Compound	Symmetry	Functional	Enthalpy of formation [eV/atom]
CdGa2Se2Te2	P1	HSE06	-0.61
Pt3PdNi4	P4mm	PBEsol	-0.05